First-principles data

r2SCAN+SOC run on YNbSi2 [Pmc21] (remark: doubtful: it includes the strain energy of another functional's geometry) finished: ΔE_f = -0.7 eV per atom